Calculated properties

| formula | space group | case | method | remark | result | experiment |
|---|---|---|---|---|---|---|
| GaAlP2 | P3m1 | (11-20) surface, 9.6 Å film | DFT (LDA) | - | E_vac − E_VBM 5.61 eV | - |
| MoW(010) surface | Cmmm | film thickness 8.9 Å | DFT-PBEsol | - | specific surface energy 3.31 J m-2 | - |
| hexagonal trisodium antimonide(0001) surface | - | film thickness 19.1 Å | PBE+D3(BJ) | - | E_vac − E_VBM 2.82 eV | Na3Sb (P63/mmc): ionisation energy = 3.1 eV (film, effective photoemission threshold of photocathode) |
| BiNaSSe(11-20) surface | R3m | film thickness 6.2 Å | HSE06@PBE | - | calculated minimum vertical band gap 1.421 eV | - |
| Al6Ga | C2/m | V(Ga) (q = 0) center, periodic cell with 35 atoms | DFT-PBE | - | near-Fermi-level density of states (DOS, window half-width ≈ 0.4 eV) 0.401 states/eV per atom | - |
| ScTlS2 | P63/mmc | (11-20) surface, 5.6 Å film | DFT (LDA) | - | E_vac − E_VBM 4.70 eV | - |
| ZnMg | Pmma | - | DFT-PBEsol | - | near-Fermi-level density of states (DOS, window half-width ≈ 0.4 eV) 0.256 states/eV per atom | - |
| GeSi3C4 | P3m1 | In substituting for Si (site 2 of 3), 16.7% In | DFT-PBE | doubtful | M_tot per cell 0.209 μB; maximum site-projected spin moment 0.099 μB | - |